First-principles data

Al3 Co5 Ga3 [Imm2, #44] was studied in r2SCAN, where its volume equals 12.1 Å³/atom.
Al1 In1 Se2 [P-1, #2] was studied in PET-MAD-S 1.6 (machine-learned potential), where its bulk modulus equals 18 GPa.
Hg substituting for Au in La2Ni4AuSb3 [P-4m2] (1 in 4) was studied in r2SCAN, where its density of states within about 0.4 eV of the Fermi level equals 0.544 states/eV per atom.
Within PBEsol, Co substituting for Au (site 2 of 2) in CsAuF4 [C2/m] (1 in 4) (remark: doubtful: it relaxed to a cell whose proportions differ from the given one's by over 8%) is found to have a net spin moment of the cell of 2 μB and a largest spin moment on one atom of 1.613 μB.
Sn at the Bi position (SnBi) (site 2 of 2) in Bi2 Ca1 O6 Zr1 [R3, #146] (1-in-8 replacement) was studied in r²SCAN+D3(BJ), where its substitution energy equals 0.53 eV.
Co1 F6 Li2 Mg1 [R3, #146] was studied in LDA, where its largest spin moment on one atom equals 2.645 μB.
P at the O position (PO) (site 3 of 7) in Al2 Ge1 O9 Ti2 [C2/m, #12] (1-in-18 replacement) was studied in r2SCAN (remark: doubtful), where its net spin moment of the cell equals 0.500 μB and its largest spin moment on one atom equals 0.245 μB.
Within LDA, Cd substituting for Au (4-fold site) in BaAu2GaAl [Cmme] (1 in 12) (remark: doubtful: it includes the strain energy of another functional's geometry) is found to have a substitution energy of 0.87 eV.